DFT results

r²SCAN predicts that interstitial O near the interface of SiO2 with the polar 4H-SiC faces, (0001) and (000-1) (SiO2/4H-SiC(000-1) C-face interface 2, 5.0 Å into the amorphous SiO2, neighbours 2 Si at q = 0 and 2 Si at q = -2) (remark: one site in one model; shallow levels aren't counted; includes a wider rearrangement of the stack; the defect moves or rebonds away from this site; its depth differs with its charge) has a q(EF = E_VBM), 4H-SiC of 0.00 e and a stable charge state at the CBM of 4H-SiC of -2 e.